{"formula": "CuScHfS4", "sg": "Imma, No. 74", "case": "nitrogen on the sulfur site (N_S), site 8h at 0 0.01 0.25", "xc": "HSE", "acceptor level (0/-) above Ev [eV]": 0.01, "acceptor level (0/-) below Ec [eV]": 0.89}
{"formula": "monoclinic ZrO2", "case": "strontium-tantalum pair (Sr_Zr–Ta_Zr)", "xc": "HSE", "metastable acceptor level (0/-) above Ev [eV]": 0.92, "metastable acceptor level (0/-) below Ec [eV]": 4.28}
{"formula": "LaV3O9", "sg": "P2_1/m, No. 11", "case": "magnesium on the lanthanum site (Mg_La), in the growth that favours it most", "xc": "r2SCAN with HSE06 band edges", "remark": "further charges may be stable", "formation energy with the Fermi level at midgap [eV]": 2.17}
{"formula": "Y2ZnSe4 spinel", "case": "aluminum on the zinc site (Al_Zn)", "xc": "r2SCAN+rVV10 with HSE06 band edges", "remark": "Its formation energy is below zero at every Fermi level, so either the crystal takes up this defect in bulk, or a competing phase that would limit it isn't listed", "donor level (+/0) above Ev [eV]": 1.04, "donor level (+/0) below Ec [eV]": 0.01}